DFT results

Formula	Case	Functional	Remark	Energy of the saddle point relative to the starting site (without zero-point energy) [eV]
outward migration of oxygen at the Al/Co-terminated (110) surface of CoAl	the most weakly bound atom of an adsorbed layer of 4.4 O atoms/nm² (3 per cell), with the others left on the surface, from its most stable site 2.15 to 4.3 Å deep to that up to 2.15 Å deep	r2SCAN+rVV10 on rescaled rev-vdW-DF2 geometries	not checked against measurements; the slab may have a lower magnetic state; magnetic, but relaxed without spin; not the effective barrier, as the route passes a lower minimum that would trap the atom	0.03
outward migration of hydrogen at the Ni/Si-terminated (010) surface of NiSi	axes b < a < c, the most weakly bound atom of an adsorbed layer of 10.4 H atoms/nm² (6 per cell), with the others left on the surface, from its most stable site 2.15 to 4.3 Å deep to that up to 2.15 Å deep	BEEF-vdW on rescaled rev-vdW-DF2 geometries	not checked against measurements; not the effective barrier, as the route passes a lower minimum that would trap the atom	0.20
oxygen in-diffusion at the Ru/Si-terminated CsCl-type RuSi(110) surface	the most weakly bound atom of an adsorbed layer of 9.6 O atoms/nm² (7 per cell), with the others left on the surface, from its most stable site up to 2.15 Å deep to that 2.15 to 4.3 Å deep	RPBE on rescaled rev-vdW-DF2 geometries	not checked against measurements; the layer reconstructs the surface, and other reconstructions may be lower; a whole plane shifted sideways, so it may depend on the slab's size; metastable, as a structure with another adatom moved lies lower; the saddle leads to a state with another adatom moved; not the effective barrier, as the route passes a lower minimum that would trap the atom	2.53
migration of the O atom deeper into W at its (110) surface	the most weakly bound atom of an adsorbed layer of 10.5 O atoms/nm² (6 per cell), with the others left on the surface, from its most stable site up to 2.15 Å deep to that 2.15 to 4.3 Å deep	BEEF-vdW on rescaled rev-vdW-DF2 geometries	not checked against measurements; not the effective barrier, as the route passes a lower minimum that would trap the atom	1.58